We ran optB88-vdW//rev-vdW-DF2 on CCHC(O)CHCCHC* on Ru(0001) (remark: the same calculation in rev-vdW-DF2 missed its lab check) and found that its formation energy (gas-phase references: CH₄, H₂O, H₂) is 6.73 eV.